First-principles data

formula, symmetry, system, theory, remark, result, experiment
LaP7, P2_1/c, -, r²SCAN+rVV10, -, mass density 3.63 g cm⁻³; energy above the convex hull of competing phases -16 meV/atom; crystal binding energy relative to isolated atoms 4.17 eV atom⁻¹, "density = 3.67 g/cm³ (single crystal, X-ray diffraction)"
Ba3CaTi4O12, I4mm, -, G₀W₀@r²SCAN, -, bandgap calculated with G0W0 3.72 eV, -
FeTe, I-4m2, -, r²SCAN+rVV10, -, calculated electronic band gap 0.56 eV, -
Pr3Re2O9, P-1, -, HSE06 hybrid DFT, 4f levels left out, calculated electronic band gap 1.22 eV, -
MoZn3, I4/mmm, -, r2SCAN meta-GGA, -, shear modulus of elasticity 39 GPa; Young's modulus (Y) 107 GPa, -
NbNi, R-3m, -, r²SCAN+rVV10, the magnetic order is undecided, net magnetization 0.12 μB/atom, -
SmBi3O6, R-3, -, HSE06 hybrid DFT, 4f levels left out, calculated minimum direct band gap 3.61 eV; calculated E_g^SOC 3.18 eV, -
Sr2V5O9, P4/mmm, NSP calculation, r2SCAN meta-GGA, -, mass density 5.55 g cm⁻³; crystal binding energy relative to isolated atoms 6.03 eV atom⁻¹; total density of states (TDOS) at E_F 0.257 per eV per atom, -
ZrP2, Pnma, interstitial He, r2SCAN meta-GGA, in a cell of 24 atoms, binding energy E_b of one inserted He atom -2.81 eV; relaxation volume of one He interstitial 6.3 Å3, -
Ag2MgGeTe4, I-4, -, r2SCAN meta-GGA, -, ΔH_f -0.33 eV atom⁻¹, -
Hf2MoTl, Fm-3m, -, r2SCAN meta-GGA, -, average volume per atom 19.9 Å3/atom, -
TlBiTe2, R-3m, -, r²SCAN+rVV10, -, compression modulus 35 GPa, -
Ra3Sn2S7, P2_1/c, potassium incorporated on the radium sublattice (KRa), "derived from HSE06, and from the study of a defect (r²SCAN+rVV10, against HSE06's band edges, with one trapped carrier's self-interaction removed)", -, ΔE between dopant acceptor level E_A and nearest band edge 0.76 eV, -
Cr2AlC MAX phase, P6_3/mmc, (10-10) face, r2SCAN meta-GGA, -, r2SCAN molecular adsorption energy of H2O -0.64 eV, -
ZrNb2C2, R-3m, (01-15) surface, the study of adsorption in HSE06 (starting from r²SCAN's structures), -, E_ad of O using HSE06 -2.776 eV, -
Bi2S3, R-3m, -, HSE06+D3, -, calculated minimum direct band gap 1.11 eV; calculated E_g^SOC 0.40 eV; mass density 6.90 g cm⁻³; energy above the convex hull of competing phases 49 meV/atom, "Bi2S3 (Pnma): smallest direct gap = 1.7 eV (electrodeposited film); Bi2S3 (bismuthinite, Pnma): density = 6.78 g/cm³; Bi2S3 (phase not stated): band gap = 1.3 eV (direct, approximate)"
Ni2B, I4/mcm, (211) face, r2SCAN meta-GGA, -, r2SCAN molecular adsorption energy of H2S -0.92 eV, -
hexagonal GeSb4Te7, -, interstitial lithium atom (Li(i)), "the study of a defect (r²SCAN+rVV10, against HSE06's band edges)", -, "mid-gap defect formation energy in the most favourable chemical-potential limit 0.68 eV; ΔE_f of the interstitial (E_F at mid-gap, μ of the pure element) -1.01 eV", -
Bi4Te3S3, R-3m, -, HSE06 with spin-orbit coupling, -, offset of the lowest direct bandgap above the fundamental bandgap (HSE06 hybrid functional with spin–orbit interaction) 0.00 eV; HSE06 band gap reduction due to spin-orbit coupling 0.78 eV, -
Sr4TiSn5O16, Cm, carriers: electrons, "HSE06 with spin-orbit coupling where it matters, over all directions", -, m_e* 0.46 m0, -
Ag8Hg4CoGe3O16, C2, -, r2SCAN meta-GGA, -, ΔH_f -0.70 eV atom⁻¹, -
Li2SiOS2, Cmc2_1, -, r2SCAN meta-GGA, -, ECS flatness 1.89; relative area of the most exposed facet family in the Wulff construction 44 %; weighted surface energy γ̄ (Wulff shape) 0.33 J/m²; energy of formation of a 5 nm nanocrystal -1.672 eV atom⁻¹, -
YCu11Al, C2/m, -, r2SCAN meta-GGA, -, net magnetization 0.00 μB/atom, -
DyRhCu, Imma, -, r2SCAN meta-GGA, -, mass density 10.87 g cm⁻³; energy above the convex hull of competing phases 25 meV/atom; total density of states (TDOS) at E_F 0.37 per eV per atom, -
Mg3MoO6, R-3, carriers: electrons, "HSE06 with spin-orbit coupling where it matters, over all directions", -, m_e* 3.21 m0, -
CO2, Pa-3, interstitial hydrogen atom (H(i)), "the study of a defect (r²SCAN+rVV10, against HSE06's band edges)", -, mid-gap defect formation energy in the most favourable chemical-potential limit 2.64 eV, -
wurtzite-stannite Cu2MgSiS4, -, interstitial oxygen atom (O(i)), "r²SCAN, against HSE06's band edges", -, E_A − E_V 1.18 eV; depth of the deepest CTL from the closest band edge 1.39 eV, -
Sn2WO5, P2_1/c, gap: HSE06, the Bethe-Salpeter equation (on r²SCAN's bands), -, BSE-calculated electron–hole binding energy of the lowest-lying spin-singlet exciton 0.439 eV; first bright exciton energy above S_1 169 meV; energy difference ΔE between the first non-dark singlet state and the lowest singlet state 155 meV; total oscillator strength per unit volume of the lowest-energy bright exciton 0.78 per nm³; first bright exciton's oscillator strength in its most strongly absorbed polarisation 2.3 per nm³; energy of the lowest singlet exciton relative to the lowest triplet 41.2 meV, -
Mn3RuAl4, Pmma, (001) face, r2SCAN meta-GGA, -, E_vac − E_F 4.70 eV, -
Li2MgSnSe4, I-4, -, r²SCAN+rVV10, -, shear modulus of elasticity 14 GPa; Young's modulus (Y) 37 GPa, -
MoAl2, Cmcm, (010) surface, the study of adsorption in HSE06 (starting from r²SCAN's structures), -, E_ad of H using HSE06 -0.23 eV; E_ad of S using HSE06 -1.63 eV; HSE06 adsorption energy of H relative to that of S 1.40 eV, -
In2GeTe4, I-4, NSP calculation, HSEsol, -, calculated minimum direct band gap 0.87 eV; mass density 5.51 g cm⁻³, -